Calculated properties

With LAK on r2SCAN geometries, we obtain for a Ga atom (bonded to 4 O; 2.46 Å from the defect) at an O vacancy holding two H (charge 0; as two H on metals; the missing O was bonded to 3 Ga; nearest metals Ga at 1.6 Å, Ga at 2.0 Å, Ga at 2.1 Å, Ga at 3.0 Å and Ga at 3.6 Å) in a-Ga2O3 (remark: such values missed their lab check; a learned potential made the glass) a NQCC C_Q for Ga-71 of -12.2 MHz.
With LAK on r2SCAN geometries, we obtain for a Ga atom (bonded to 4 O; to 5 O without the defect; 2.12 Å from the defect) at an O vacancy (charge +2; the missing O was bonded to 1 Ga and 3 Zn; nearest metals Ga at 2.1 Å, Zn at 2.2 Å, Zn at 2.3 Å, Zn at 2.4 Å and Zn at 3.7 Å) in a-Ga-Zn-O (cation ratio Ga:Zn = 1:1) (remark: such values missed their lab check; a learned potential made the glass) a NQCC C_Q for Ga-71 of 30.6 MHz.
Calculations on a Ga atom (bonded to 5 O; 2.43 Å from the defect) at interstitial H (charge +1; as a hydroxyl; nearest metals Ga at 2.4 Å, Ga at 2.4 Å, Ga at 2.4 Å, Ga at 2.5 Å and Ga at 2.9 Å) in amorphous Ga-Zn oxide (Ga:Zn = 5:1) with HSE06 on r2SCAN geometries (remark: such values missed their lab check; a learned potential made the glass) yield a NQCC C_Q for Ga-71 of 17.3 MHz.
Calculations on a Ga atom (bonded to 4 O; 3.91 Å from the defect) at an O vacancy (charge 0; the missing O was bonded to 1 In and 2 Ga; nearest metals Ga at 1.3 Å, In at 1.9 Å, Ga at 2.0 Å, Zn at 3.3 Å and Ga at 3.4 Å) in amorphous mixed oxide of indium, gallium and zinc in the atomic proportions 1:4:1 with r2SCAN (remark: such values missed their lab check; a learned potential made the glass) yield a NQCC C_Q for Ga-71 of 13.2 MHz and a η_Q of 0.63.